Formula & Space group & Case & Theory & Remark & Result \\
\hline
monoclinic zirconium dioxide & - & (Nb_Zr + Ga_Zr) complex, charge -1, spin 1/2, about C1 symmetry, nucleus: O with 3 Zr at 2.15 to 2.27 Å and 1 Nb at 2.25 Å, 2.25 Å from the atom with the most spin & r²SCAN on HSE06 geometries & - & ¹⁷O nuclear quadrupole coupling e²Qq/h 0.71 MHz; Voronoi atomic spin population ρ 0.021 electrons \\
ferroelectric orthorhombic hafnia & - & (Zr_Hf + Ti_Hf) complex, charge -2, spin 1, about C1 symmetry, nucleus: O with 3 Hf at 2.11 to 2.17 Å and 1 Ti at 2.19 Å, 2.19 Å from the atom with the most spin & r²SCAN on HSE06 geometries & the electron may be partly the host's own & ¹⁷O nuclear quadrupole coupling e²Qq/h -1.34 MHz; Voronoi atomic spin population ρ 0.030 electrons \\
α-aluminum oxide & R-3c, No. 167 & (Hf_Al + Ge_Al) complex, charge -1, spin 1/2, about C3 symmetry, nucleus: O with 4 Al at 1.81 to 2.02 Å, 4.2 Å from the atom with the most spin, mean of 3 alike & r²SCAN on HSE06 geometries & the sign means little, as η is near 1 & ¹⁷O nuclear quadrupole coupling e²Qq/h 2.05 MHz \\